Task: estimate the r²SCAN result for Hf3Ta3Si4 in Amm2 (-1% uniaxial strain along [100]).
Answer: electronic density of states near the Fermi level (within about 0.2 eV) 0.280 states/eV per atom, energy relative to the unstrained structure 1.155 meV per atom and σ (uniaxial, tension positive) -1.998 GPa